Calculated properties

HSE06 gives tetragonal ZnTiZr [P4/nmm, no. 129] (remark: without LO-TO splitting) a top optical phonon of 291 cm⁻¹.